RuSb [Pnma] / RPBE + Boltzmann transport (remark: the same calculation in r2SCAN missed its lab check; the mean free path is too short for Boltzmann transport to be reliable) / phonon-limited resistivity at 673 K (along a): 246 μΩ cm / phonon-limited resistivity at 673 K (along b): 83.4 μΩ cm / phonon-limited resistivity at 673 K (along c): 172 μΩ cm / phonon-limited resistivity at 673 K (averaged over directions): 137 μΩ cm